Simulation summary

compound, symmetry, system, functional, result
monoclinic TaPd3, No. 11, "Ni_Pd defect (site 4 of 4), on 1 of 24 sublattice sites", rMS-RPBEl, electronic DOS in a window of about ±0.4 eV centered on the Fermi energy 0.425 states/eV per atom
trigonal RuCu2Al6, No. 164, "Li_Cu defect, on 1 of 8 sublattice sites", r2SCAN, "cell parameter a 4.052 angstrom; c-axis length 10.30 angstrom; doped-site bond distance d_avg, averaged over the 8 nearest neighbours 2.642 angstrom; volumetric strain based on volume per atom 1.186 %"